Calculated properties

| compound | system | method | remark | result |
|---|---|---|---|---|
| hydroxylated α-cristobalite SiO2(101) with 4.9 single silanols per nm² | reaction O-Mn(C5H5)* + H2O + H2O → O-Mn(OH)* + CpH + H2O (co-reactant's ligand exchange; following O-H* + MnCp2 → O-Mn(C5H5)* + CpH; the grafted Mn is bonded to one O and one OH of the surface), A = 1.63 nm² per surface cell | HSE06-D3(BJ)//r²SCAN+rVV10 | r2SCAN+rVV10 missed its lab check on barriers; a higher saddle may lie on the way; a second program differs on some of this step's energies; the reference surface isn't in its lowest form; the reference surface relaxed to a lower form | surface reaction barrier from the adsorbed reactant, E_act 1.37 eV; relative energy of the transition state (zero = separated reactants) -0.30 eV; ΔE‡_rev (adsorbed products) 0.63 eV; overall reaction barrier, maximum energy rise from any state to a subsequent state, including product desorption 1.87 eV |
| pristine InP(110) | reaction AsH2C(CH3)3(g) → AsHC(CH3)3* + H* (dissociative adsorption; AsHC(CH3)3 goes to the In atom and H to the P atom) at two top atoms that face each other across a trough (bare In and bare P), in-plane supercell area of 1.47 nm² | HSE06-D3(BJ)//r²SCAN+rVV10 | r2SCAN+rVV10 missed its lab check on barriers | E(TS) − E(adsorbed reactants) 0.45 eV; transition state energy ETS referenced to the non-interacting reactants -0.77 eV; reverse barrier 0.25 eV |
| bare Ge(111), with adatoms and rest atoms (2×2) | etch step PF3(g) → F (on 1 Ge) + PF2 (on 1 Ge) (PF3 breaking its P-F bond), simulation cell of 1.66 nm² | r²SCAN+rVV10 | not checked against measurements; a lower path may exist | E(TS) − E(adsorbed reactants) 1.02 eV; transition state energy ETS referenced to the free reactants 0.70 eV; reverse barrier 0.89 eV; Ea,overall (largest value of later-state energy minus earlier-state energy) 1.02 eV |
| H-covered Si(100)-(2×1) at 1 ML (one H per dimer atom) | reaction Si-H* + SbCl3 → Si-SbCl2* + HCl (ligand exchange on a hydrogen-ended surface), A = 1.18 nm² per surface cell | ωB97M-V//r²SCAN+rVV10 with a CCSD(T) cluster correction | not checked against measurements; a lower path may exist | surface reaction barrier from the adsorbed reactant, E_act 2.24 eV; relative energy of the transition state (zero = separated reactants) 1.74 eV; ΔE‡_rev (adsorbed products) 1.86 eV; overall reaction barrier, maximum energy rise from any state to a subsequent state, including product desorption 2.24 eV |